DFT results

Formula	Space group	System	Method	Remark	Result
CaBa₃Sb₂O	P4/mmm	-	PBEsol	-	mean atomic volume 39.4 Å³ per atom
hafnium iridium rhodium arsenide (HfIr₃Rh₃As₄)	Amm2	-	rev-vdW-DF2	-	density of states within about 0.4 eV of the Fermi energy 0.513 states/eV per atom
cubic perovskite AlYO₃	Pm3̄m	-	optB88-vdW	-	c44 154.9 GPa
copper zinc oxide (CuZn₃O₄)	Cm	-	PBE	-	mean atomic volume 12.3 Å³ per atom
niobium vanadium oxide (NbVO₄)	Cmmm	(001)-plane biaxial strain: +2.25%	PBEsol	not the ground state	unit-cell edge length a 6.698 angstrom; b-axis length 6.786 angstrom; unit cell dimension c 2.892 angstrom; density ρ 5.252 g/cm^3; mean nearest-neighbour distance 1.977 angstrom; minimum distance from O to its nearest neighbors 1.957 angstrom
HfTi3Si4	Pmmm	-	PBEsol	-	mean atomic volume 14.8 Å³ per atom
silver thallium telluride (AgTlTe)	Pnma	biaxially strained by +1.6% in the (001) plane, cell otherwise fixed	PBE	doubtful	conduction-band effective mass 0.19 m_e
indium gallium aluminum antimonide (In₂GaAl₄Sb₇)	Imm2	-	PET-OMAD-S (machine-learned potential)	-	formation enthalpy -0.10 eV atom⁻¹
W2Mo2SeTe7	Pm	-	rVV10	-	density of states within about 0.4 eV of the Fermi energy 0.316 states/eV per atom
gallium aluminum phosphide (GaAl₅P₆)	Cm	uniaxial [010] strain of -1.6%	HSE06@PBE	-	calculated Eg^dir 2.422 eV
V3CrO8	Cmmm	-	optB86b-vdW	-	net magnetic moment μ 0.42 μB/atom
barium cobalt vanadium oxide (BaCoV₃O₈)	R3̄m	-	PBE+U	-	calculated Eg sampled on the k-grid (possibly larger than the full-zone gap, set to 0 when less than 0.1 eV) 1.41 eV